Simulation summary

Within r²SCAN+D3(BJ), a sheet of PH$_{4}$I (P4/nmm) (layer number N = 1) is found to have an ionization potential (IP) of 6.20 eV.
Within HSE06, BaGaSnH(11-20) (P3m1) (11.3 Å thick layer) is found to have an ionization potential (IP) of 3.94 eV.